## YCo2In (001) surface (Pmma, no. 51), d_slab = 21.2 Å
HISS results
remark: doubtful: it includes the strain energy of another functional's geometry
E_surf: 1.11 J/m2

## Cu8Si (100) surface (I4/mmm, no. 139), d_slab = 7.5 Å
HSE12 results
remark: doubtful: it includes the strain energy of another functional's geometry
E_surf: 1.46 J/m2

## V6Au (10-10) surface (R-3, no. 148), d_slab = 16.1 Å
r2SCAN results
E_surf: 2.50 J/m2

## Sc5SnBi4 (110) surface (I4/m, no. 87), d_slab = 19.8 Å
BEEF-vdW results
remark: doubtful: it includes the strain energy of another functional's geometry
E_surf: 0.73 J/m2

## La2AlSi (P21/m), (100) surface, 5.8 Å film
PBEsol results
E_surf: 1.10 J/m2

## L10 NiFe (110) surface (P4/mmm, no. 123), d_slab = 7.0 Å
PBEsol results
E_surf: 2.79 J/m2

## Ca2Pd (P-62m), (10-10) surface, 13.6 Å film
PET-OMat-S (machine-learned potential) results
E_surf: 0.38 J/m2

## Sc3Ir2Cu (110) surface (P4/mmm, no. 123), d_slab = 8.9 Å
BEEF-vdW results
remark: doubtful: it includes the strain energy of another functional's geometry
E_surf: 1.54 J/m2